Calculated properties

compound  space group  theory  result
Ag3Cd4  Immm  r2SCAN  plasma energy ħω_p 8.71 eV; rms electron group velocity at EF 15.2 ×10⁵ m/s; ρ0 × λ 10.0 ×10⁻¹⁶ Ω m²; minimum plasma frequency 8.50 eV; max. plasma freq. 8.87 eV; resistivity–mean free path product along the best axis 9.76 ×10⁻¹⁶ Ω m²
FePd2Pt8  C2/m  r2SCAN  Fermi-level DOS including spin-orbit effects 1.02 per eV per atom
Ca3Rh  P63/m  r2SCAN  average interband dielectric loss factor ε″ over the 800–2500 nm band 36
W2Mo9  C2/m  r2SCAN  Fermi-level DOS including spin-orbit effects 0.51 per eV per atom